Computed values

DFT-r2SCAN predicts that the neutral Sc vacancy (V_Sc) (site 1 of 2) in ordered Sc0.8In0.2N (space group R-3m) (30-atom cell) (remark: doubtful: the moment doesn't fit the electron count, so bands are partly filled on this k-mesh) has a M_tot per cell of 2.177 μ_B and a largest single-site spin moment (m_max) of 0.215 μ_B.